First-principles data

Hf3TaS7Se [P3m1], neutral S vacancy (site 4 of 7), 36-atom cell
functional: r2SCAN+D3(BJ)
average outward movement of the atoms coordinating the defect site: 0.406 Å
maximum host-atom displacement Δr_max: 0.435 Å